Formula; Symmetry; System; expt.; Method; Remark; Result
Ca3SbBO3; P63/mmc; -; -; r2SCAN; -; "density 3.44 g/cm³; energy above competing phases -42 meV/atom; cohesive energy 5.53 eV/atom"
WHf2Si2; P4/mbm; -; -; r2SCAN; -; "density 12.01 g/cm³; energy above competing phases -8 meV/atom; cohesive energy 6.75 eV/atom; states at Fermi level 0.25 per eV per atom"
boron nitride; Fmm2; -; BN (phase not stated): formation enthalpy = -252 kJ/mol (298 K); r2SCAN+D4; -; formation energy -1.40 eV/atom
HgAg2GeTe4; I-42m; -; -; r2SCAN+rVV10; -; volume 31.6 Å³/atom
TiCuTe2; P2_1/m; -; -; r2SCAN; with spin-orbit coupling; energy above competing phases 31 meV/atom
RuNi3V4Zr4; Pm; -; -; r2SCAN; -; bulk modulus 160 GPa
AlCo2Gd2; Immm; (112) slab; -; r2SCAN; -; work function 3.57 eV
Ga4NiTb; Cmcm; (010) slab, no spin; -; r2SCAN; -; surface energy 1.17 J/m2
AlY3O6; Cmc2_1; point defect Au_i; -; the study of a defect (r2SCAN, against HSE06's band edges); -; "defect's formation energy in mid-gap, under the growth that favours it 5.66 eV; interstitial's formation energy in mid-gap, from its element 5.66 eV"
Ag2MgSnS4; I-4; -; -; r2SCAN+rVV10; -; "density 4.29 g/cm³; energy above competing phases 28 meV/atom; cohesive energy 3.64 eV/atom"
Sc3SiTe2; C2/m; -; -; r2SCAN; -; formation energy -1.19 eV/atom
alpha-ThSi2-type LaSi2; I41/amd; (100) surface; -; r2SCAN; -; work function 3.50 eV